Calculated properties

According to PBEsol, the band of the skeletal bend at Mo bonded to Cl, two O and S (one mode per cell) at the reacting site after the step S-H* + MoO2Cl2 → S-MoO2Cl* + HCl on zincblende ZnS(110) surface with one H2S adsorbed per surface Zn atom and 1/3 of the molecules dissociated to SH + H (computational cell 1.2 nm² in area) (remark: the product may have lower forms) has a harmonic vibrational frequency of 316 cm-1.
At the r2SCAN ΔSCF on HSE06 geometries level, an O atom (bonded to 3 Hf at 2.03 to 2.14 Å; 2.7 Å from the defect's centre; 4.0 Å into the amorphous HfO2 from the interface) at interstitial O (charge -2; 2.7 Å into the amorphous HfO2 from the interface) in a stack of amorphous HfO2 on an amorphous In3GaZn2O8 substrate (remark: atoms' shifts narrowly missed their lab check; one small model of the interface; includes a wider rearrangement of the stack; atoms move off their sites) shows an O 1s chemical shift from the average binding energy in the bulk-like region of the amorphous HfO2 in the absence of the defect of -0.76 eV.
According to r2SCAN+rVV10//rev-vdW-DF2, atomic O adsorbed on Ru(0001) precovered with 1.3 cod per nm² (1.59 nm² cell, cod: 1,5-cyclooctadiene) (remark: the same calculation in rev-vdW-DF2 missed its lab check on clean surfaces) has an E_f (vs. H2O(g), H2(g)) of -0.66 eV.
According to r2SCAN+rVV10, the band of the Hf-C stretch of CH3 bonded to Hf (mixed with the torsion of OH bonded to Si; one mode per cell) at the reacting site after the step O-H* + HfCp2Me2 → O-Hf(C5H5)2Me* + CH4 on α-cristobalite SiO2(101) with 4.9 single silanols per nm² (1.6 nm² cell) (remark: the product may have lower forms) has a mean bond distance of the stretching bonds of 2.264 angstrom, a Cartesian force constant of the bonded pair projected onto the bond axis of 8.1 eV/Å² and a share of the assigned vibration in the band of 74 %.
According to r2SCAN on HSE06 geometries, a nearest-neighbor Al_{Hf}–Li_{i} pair in monoclinic HfO2 (+1 charge state, S = 1/2, symmetry close to C1) has a total aluminum spin population of -0.01 electrons, a total hafnium spin population of -0.01 electrons, a total lithium spin population of 0.00 electrons and a total oxygen spin population of 1.02 electrons.
According to optB88-vdW//rev-vdW-DF2, the reaction AlH3(N(CH3)3)* → AlH3* + N(CH3)3* on Rh(111) precovered with 1.3 hfac per nm² (1.57 nm² cell, hfac: hexafluoroacetylacetonate) (remark: the same calculation in rev-vdW-DF2 missed its lab check on clean surfaces' barriers; it may split as it lands; only an estimate, as no saddle converged) has a forward activation barrier from the adsorbed reactant of 2.78 eV.
At the r2SCAN with a full core hole level, an O atom (neighbours Zn at 1.91 Å (which has 5 O), Zn at 1.92 Å (4 O), In at 2.24 Å (4 O); 3.1 Å from the defect) at an O vacancy (charge 0; the missing O was bonded to 3 In; nearest metals In at 1.3 Å, In at 1.7 Å, In at 3.4 Å, Zn at 3.5 Å and In at 3.5 Å) in amorphous In-Zn oxide (In:Zn = 2:1) (1 eV broadening, energy scale calibrated to ZnO's measured peak) (remark: such values missed their lab check; a learned potential made the glass; the structure isn't a minimum in HSE06; it may ionize in a larger cell; includes a lasting rearrangement of the glass) shows an O K-edge absorption onset at a cross section of 0.25 Mb of 531.15 eV, a centroid energy of the O K-edge absorption spectrum between 528 and 548 eV of 538.35 eV, an oxygen K-edge absorption peak energy (1st of 2 peaks) of 534.3 eV and an energy of the 2nd of 2 peaks in the O K-edge XANES of 539.6 eV.
According to HSE06, a Si atom (bonded to 3 N at 1.73 to 1.77 Å and 1 Si at 2.38 Å; 1.4 Å from the defect's centre; 5.7 Å into the amorphous Si3N4 from the interface at the N face (000-1) of GaN) at an N vacancy (charge +1; 5.3 Å into the amorphous Si3N4 from the interface at the N face (000-1) of GaN) in a stack of GaN capped with Si3N4 on its polar surfaces (remark: one small model of the interface; includes a wider rearrangement of the stack; atoms move off their sites; a bond of the stack has broken) has a net charge on Si from ground-state IAO population analysis of 1.08 e.